Computed values

Q: What does GGA-PBEsol give for Co2Fe4SiGe in #31 (2/2 superlattice)?
A: The magnetization M is 1.2 Bohr magnetons per atom.

Task: estimate the GGA-PBEsol result for the Nb-Mo compound NbMo3 in #123.
Answer: electronic DOS in a window of about ±0.4 eV centered on the Fermi energy 0.545 states/eV per atom

Q: What does HISS give for the Hf-Os-In compound Hf2OsIn3 in #194?
A: The electronic DOS in a window of about ±0.4 eV centered on the Fermi energy is 0.484 states/eV per atom.

Q: What does r²SCAN give for W4BC in #13 (1/1 superlattice)?
A: The ρ_calc is 16.45 g/cm^3, the mean NN distance is 2.123 Å, the a is 4.723 Å, the b-axis length is 6.123 Å, the c is 5.295 Å and the lattice parameter β (conventional cell) is 90.03 deg.

Task: estimate the TPSS result for SiGe in #4 (2/2 superlattice).
Answer: 50th-percentile optical transition energy 2.421 eV

Q: What does GGA-PBEsol give for the Hf-In-Ga compound Hf4InGa in #12?
A: The formation energy from the elements is -0.3 eV atom⁻¹.

Q: What does HSE give for the Ca-Mg-La-Ga compound CaMgLa2Ga8 in #115 (1/1 superlattice)?
A: The electronic DOS in a window of about ±0.4 eV centered on the Fermi energy is 0.464 states/eV per atom.

Q: What does r²SCAN give for the Mg-Pb-Bi compound MgPbBi2 in #123?
A: The electronic DOS in a window of about ±0.4 eV centered on the Fermi energy is 0.482 states/eV per atom.

Q: What does r²SCAN give for the Ni-Pt-Au-Zn compound NiPtAuZn in #123 (1/1 superlattice)?
A: The electronic DOS in a window of about ±0.4 eV centered on the Fermi energy is 0.679 states/eV per atom, the DOS spin polarization near EF is -49.38 % and the maximum local spin moment is 0.584 μ_B.

Task: estimate the PET-MAD-S 1.6 (machine-learned potential) result for YAgSi (yttrium silver silicide) in #194.
Answer: volume 21 Å³/atom

Q: What does r²SCAN+rVV10 give for GePoS in P21/m?
A: The electronic DOS in a window of about ±0.4 eV centered on the Fermi energy is 0.462 states/eV per atom.

Task: estimate the PET-OMAD-S (machine-learned potential) result for CdMgTeSe in #123 (3/3 superlattice).
Answer: formation energy from the elements -0.7 eV atom⁻¹